monoclinic CoFe3Te4 (P2/m, #10); r2SCAN; E(lowest collinear) − E(spin spiral) 0.0 meV per magnetic atom; spin-spiral rotation angle per unit length 0 ° per nm; canting angle from collinear alignment of the spin spiral's closest spins that rotate relative to each other 0.00 degrees; proportion of the spin-twist energy penalty cancelled by competing interactions 25 %